First-principles data

| Crystal | Space group | Case | Theory | Remark | Maximum spin magnetic moment on a single atom [μ_B] |
|---|---|---|---|---|---|
| cubic perovskite RbCaH3 | - | Y substituting for Ca, 25% Y doping | HLE17 | - | 0.471 |
| NbMo2Se6 | - | two-dimensional crystal | r2SCAN+D3(BJ) | - | 0.384 |
| tetragonal BaTiO3 | P4mm | W substituting for Ti, 1 in 8 | mTASK | - | 0.534 |
| rhombohedral Ti4Co3 | R-3, #148 | Nb substituting for Ti (next to 7 Co and 7 Ti), 1-in-16 replacement | DFT-r2SCAN | doubtful | 1.400 |
| triclinic CsVS3 | P-1, #2 | - | HSE12s | - | 1.239 |
| K2OsBr6 | C2/m | - | DFT-r2SCAN | - | 1.402 |
| trigonal KGeVCl6 | P312, #149 | (11-20) facet, 6.5 Å thick film | r2SCAN+rVV10 | doubtful: the result may have an error that comes from the set-up or the analysis | 1.757 |
| RbTl2Tb3S6 | C2/m | - | HISS | - | 5.985 |